First-principles data

formula; symmetry; theory; result
CsNiCuH6; No. 149; r2SCAN; "electron DOS mass mde 1.0 m0; effective conduction band density of states (300 K) 2.5e+19 per cm³; energy of the next conduction band above the lowest one 2.62 eV; effective mass of holes 0.83 m0; hole DOS mass mdh 1.9 m0; effective valence band density of states (300 K) 6.4e+19 per cm³"
Ge2OF2; No. 12; r2SCAN+rVV10; "electron DOS mass mde 2.8 m0; effective conduction band density of states (300 K) 1.1e+20 per cm³; energy of the next conduction band above the lowest one 0.22 eV; effective mass of holes 1.1 m0; hole DOS mass mdh 2.6 m0; effective valence band density of states (300 K) 1.1e+20 per cm³"
Sr3TaN3; No. 176; r2SCAN; "electron DOS mass mde 3.7 m0; effective conduction band density of states (300 K) 1.8e+20 per cm³; energy of the next conduction band above the lowest one 0.00 eV; effective mass of holes 1.3 m0; hole DOS mass mdh 9.3 m0; effective valence band density of states (300 K) 7.1e+20 per cm³"
TlNO3-III; No. 62; r2SCAN; "electron DOS mass mde 6.9 m0; effective conduction band density of states (300 K) 4.5e+20 per cm³; energy of the next conduction band above the lowest one 0.00 eV; effective mass of holes 3.8 m0; hole DOS mass mdh 4.1 m0; effective valence band density of states (300 K) 2.1e+20 per cm³"
BaP2; C2/m; r2SCAN+rVV10; "electron DOS mass mde 1.9 m0; effective conduction band density of states (300 K) 6.4e+19 per cm³; energy of the next conduction band above the lowest one 2.18 eV; effective mass of holes 0.46 m0; hole DOS mass mdh 1.9 m0; effective valence band density of states (300 K) 6.3e+19 per cm³"
Ca2MgWO6; No. 87; r2SCAN; "electron DOS mass mde 4.3 m0; effective conduction band density of states (300 K) 2.2e+20 per cm³; energy of the next conduction band above the lowest one 0.00 eV; effective mass of holes 3.2 m0; hole DOS mass mdh 10 m0; effective valence band density of states (300 K) 8.3e+20 per cm³"
NaN3; No. 166; r2SCAN; "electron DOS mass mde 3.3 m0; effective conduction band density of states (300 K) 1.5e+20 per cm³; energy of the next conduction band above the lowest one 1.44 eV; effective mass of holes 3.5 m0; hole DOS mass mdh 5.8 m0; effective valence band density of states (300 K) 3.5e+20 per cm³"
ordered Ga0.5Al0.5F3; No. 148; r2SCAN; "electron DOS mass mde 0.58 m0; effective conduction band density of states (300 K) 1.1e+19 per cm³; effective mass of holes 7.7 m0; hole DOS mass mdh 16 m0; effective valence band density of states (300 K) 1.6e+21 per cm³; splitting of the top two valence bands 0.00 eV"
RaCoTeO6; No. 5; r2SCAN+U; "electron DOS mass mde 9.9 m0; effective conduction band density of states (300 K) 7.8e+20 per cm³; ΔE to next CB (same spin) 0.05 eV; effective mass of holes 8.8 m0; hole DOS mass mdh 7.9 m0; effective valence band density of states (300 K) 5.6e+20 per cm³"
ZnCl2; No. 33; r2SCAN+rVV10; "electron DOS mass mde 0.44 m0; effective conduction band density of states (300 K) 7.3e+18 per cm³; energy of the next conduction band above the lowest one 1.30 eV; effective mass of holes 2.6 m0; hole DOS mass mdh 3.4 m0; effective valence band density of states (300 K) 1.5e+20 per cm³"
C4H14Li2O12P4; No. 15; r2SCAN+rVV10; "electron DOS mass mde 0.73 m0; effective conduction band density of states (300 K) 1.6e+19 per cm³; energy of the next conduction band above the lowest one 1.27 eV; effective mass of holes 3.9 m0; hole DOS mass mdh 3.8 m0; effective valence band density of states (300 K) 1.8e+20 per cm³"
ordered Cs0.5Rb0.5Li2As; No. 25; r2SCAN+rVV10; "electron DOS mass mde 0.27 m0; effective conduction band density of states (300 K) 3.6e+18 per cm³; energy of the next conduction band above the lowest one 0.85 eV; effective mass of holes 0.59 m0; hole DOS mass mdh 1.5 m0; effective valence band density of states (300 K) 4.5e+19 per cm³"
GaCrSe3; No. 62; r2SCAN; "electron DOS mass mde 6.8 m0; effective conduction band density of states (300 K) 4.5e+20 per cm³; ΔE to next CB (same spin) 0.00 eV; effective mass of holes 2.7 m0; hole DOS mass mdh 2.8 m0; effective valence band density of states (300 K) 1.2e+20 per cm³"
ordered AgI0.25Br0.75; No. 121; r2SCAN+rVV10; "electron DOS mass mde 0.23 m0; effective conduction band density of states (300 K) 2.7e+18 per cm³; energy of the next conduction band above the lowest one 2.73 eV; effective mass of holes 1.1 m0; hole DOS mass mdh 2.5 m0; effective valence band density of states (300 K) 9.7e+19 per cm³"
ternesite (Ca5Si2O8(SO4)); -; r2SCAN; "electron DOS mass mde 0.58 m0; effective conduction band density of states (300 K) 1.1e+19 per cm³; energy of the next conduction band above the lowest one 0.39 eV; effective mass of holes 8.5 m0; hole DOS mass mdh 9.8 m0; effective valence band density of states (300 K) 7.7e+20 per cm³"
Rb2In2Sb2O; No. 12; r2SCAN+rVV10; "electron DOS mass mde 0.62 m0; effective conduction band density of states (300 K) 1.2e+19 per cm³; energy of the next conduction band above the lowest one 1.39 eV; effective mass of holes 0.57 m0; hole DOS mass mdh 2.6 m0; effective valence band density of states (300 K) 1e+20 per cm³"
AcRhF7; No. 4; r2SCAN; "electron DOS mass mde 36 m0; effective conduction band density of states (300 K) 5.4e+21 per cm³; ΔE to next CB (same spin) 0.00 eV; effective mass of holes 15 m0; hole DOS mass mdh 11 m0; effective valence band density of states (300 K) 8.9e+20 per cm³"
TiRuIrAl; F-43m; r2SCAN; "electron DOS mass mde 1.2 m0; effective conduction band density of states (300 K) 3.4e+19 per cm³; energy of the next conduction band above the lowest one 0.08 eV; effective mass of holes 0.23 m0; hole DOS mass mdh 0.64 m0; effective valence band density of states (300 K) 1.3e+19 per cm³"
CsRb2Sn2F7; No. 12; r2SCAN; "electron DOS mass mde 0.78 m0; effective conduction band density of states (300 K) 1.7e+19 per cm³; energy of the next conduction band above the lowest one 1.36 eV; effective mass of holes 1.5 m0; hole DOS mass mdh 1.5 m0; effective valence band density of states (300 K) 4.5e+19 per cm³"
La2MnGaO6; No. 14; r2SCAN+U; "electron DOS mass mde 1.7 m0; effective conduction band density of states (300 K) 5.6e+19 per cm³; ΔE to next CB (same spin) 0.00 eV; exchange splitting between the conduction band minima of the two spin channels 1.78 eV; effective mass of holes 1.3 m0; hole DOS mass mdh 1.0 m0"
K2ThCl6; No. 14; r2SCAN+rVV10; "electron DOS mass mde 29 m0; effective conduction band density of states (300 K) 3.9e+21 per cm³; energy of the next conduction band above the lowest one 0.00 eV; effective mass of holes 9.1 m0; hole DOS mass mdh 15 m0; effective valence band density of states (300 K) 1.4e+21 per cm³"
Na3Bi2VSe6; No. 12; r2SCAN+rVV10; "electron DOS mass mde 4.7 m0; effective conduction band density of states (300 K) 2.6e+20 per cm³; ΔE to next CB (same spin) 0.98 eV; exchange splitting between the conduction band minima of the two spin channels 1.21 eV; effective mass of holes 0.87 m0; hole DOS mass mdh 0.97 m0"
Li2Sc2NiPdPb2; No. 115; r2SCAN; "electron DOS mass mde 1.2 m0; effective conduction band density of states (300 K) 3.3e+19 per cm³; energy of the next conduction band above the lowest one 0.21 eV; effective mass of holes 0.36 m0; hole DOS mass mdh 1.6 m0; effective valence band density of states (300 K) 5.3e+19 per cm³"
C13H15FO2; No. 2; r2SCAN+rVV10; "electron DOS mass mde 7.4 m0; effective conduction band density of states (300 K) 5.1e+20 per cm³; energy of the next conduction band above the lowest one 0.04 eV; effective mass of holes 24 m0; hole DOS mass mdh 19 m0; effective valence band density of states (300 K) 2e+21 per cm³"